Simulation summary

6H-SiC [P6₃mc], under biaxial strain of +3% in the (112̄0) plane by r2SCAN → perpendicular strain ε⊥ along the (112̄0) normal -0.740 %
Sc₂Zr₂CoNiZn₂ [I4mm], at p = 2 GPa by r2SCAN (remark: without LO-TO splitting) → highest optical phonon frequency at Γ 263 cm-1
Pt₂NiCuAl₂ [R3m], shear strain of +6.75% between the [11̄00] and [112̄0] directions by rMS-RPBEl → DOS within ~0.2 eV of EF 0.522 states/eV per atom, elastic strain energy 1.393 meV/atom, stress in shear 0.634 GPa
La₂Ir₂Pd [C2/m] by PBEsol → volume 21 Å^3/atom
Rb2GeCl5Br [I4mm] by PET-OMAD-S (machine-learned potential) → isotropic shear modulus μ (Hill approximation) 7.38 GPa, E_Hill 18.53 GPa, C11 23.35 GPa, C12 5.63 GPa, C13 9.22 GPa, C33 19.25 GPa
Ti3Pd2 [I4/mmm] by PBEsol+SOC (remark: doubtful: it includes the strain energy of another functional's geometry) → ΔHf -0.4 eV/atom
BaPdCdGa [R3m], +1% [0001] uniaxial strain by r2SCAN+SOC → volume 27 Å^3/atom
LaNbGe [P4/nmm] by optB86b-vdW → volume 23 Å^3/atom